- monoclinic NiP2, with r2SCAN cell and atomic positions: DD-RSH-CAM computed lowest direct bandgap 1.42 eV [experiment: band gap 0.5 eV (monoclinic, polycrystal, thermal gap, extrapolated to 0 K, resistivity versus temperature)]